Compound	Space group	Functional	Formation energy from the elements [eV atom⁻¹]
TaAs2	C2/m, No. 12	DFT (r2SCAN)	-0.54